Simulation summary

r²SCAN predicts that the (001) facet of BaIr<sub>2</sub>Si<sub>9</sub> [C2/c] (Si termination above 2 Si, from the bulk band edges) has a conduction band minimum below the vacuum level of 4.0 eV. r²SCAN predicts that the (010) facet of La<sub>2</sub>MgIrO<sub>6</sub> [P2<sub>1</sub>/c] (2 O termination above La, from the bulk band edges) has a conduction band minimum below the vacuum level of 4.2 eV.